First-principles data

When a pair made of a S-on-C substitution and a vanadium-on-Si substitution in 4H-silicon carbide (4H polytype, charge +1, spin 1, on the quasi-cubic site of C and the quasi-cubic site of Si, about C3v symmetry, nucleus: Si with 3 C at 1.84 to 1.85 Å and 1 S at 2.18 Å, 3.73 Å from the atom with the most spin, mean of 3 alike) is calculated with DD-PBE0 on HSE06 geometries (remark: the isotropic part lacks core polarization), the ²⁹Si a_iso is -6.80 MHz and the ²⁹Si anisotropic HFCC A_aniso (A∥ = A_iso + 2A_aniso) is -0.88 MHz.

We ran PBEsol on HSE06 geometries on a pair made of a Zn substitutional and a Na interstitial defect (Zn_Si–Na_i) in silicon (Si) (charge 0, spin 1/2, about Cs symmetry, nucleus: Si with 4 Si at 2.35 to 2.36 Å, 3.75 Å from the atom with the most spin, mean of 2 alike) (remark: probably depends on the cell's size; the isotropic part lacks core polarization) and found that its ²⁹Si a_iso is -11.1 MHz and its ²⁹Si anisotropic HFCC A_aniso (A∥ = A_iso + 2A_aniso) is -4.10 MHz.

We ran DD-PBE0 on HSE06 geometries on a Pd-on-Si substitution (PdSi) in β-silicon nitride (charge 0, spin 1, about C1 symmetry, nucleus: Si with 4 N at 1.71 to 1.75 Å, 2.89 Å from the atom with the most spin) (remark: the ground state is unsure; the isotropic part lacks core polarization) and found that its ²⁹Si a_iso is 6.52 MHz and its ²⁹Si anisotropic HFCC A_aniso (A∥ = A_iso + 2A_aniso) is -0.45 MHz.

We ran PBEsol on HSE06 geometries on a Mn-on-Si substitution (MnSi) in sinoite (disilicon dinitride oxide) (charge -2, spin 5/2, about C1 symmetry, nucleus: Si with 1 O at 1.64 Å and 3 N at 1.64 to 1.75 Å, 3.0 Å from the atom with the most spin) (remark: the isotropic part lacks core polarization) and found that its ²⁹Si a_iso is -4.96 MHz and its ²⁹Si anisotropic HFCC A_aniso (A∥ = A_iso + 2A_aniso) is -0.50 MHz.

When a pair made of a Sn-on-Si substitution and a Zr-on-Si substitution (SnSi–ZrSi) in α-quartz silica (charge +1, spin 1/2, about C1 symmetry, nucleus: Si with 4 O at 1.61 to 1.62 Å, 4.73 Å from the atom with the most spin) is calculated with PBEsol on HSE06 geometries (remark: the isotropic part lacks core polarization), the ²⁹Si a_iso is 0.87 MHz and the ²⁹Si anisotropic HFCC A_aniso (A∥ = A_iso + 2A_aniso) is -0.08 MHz.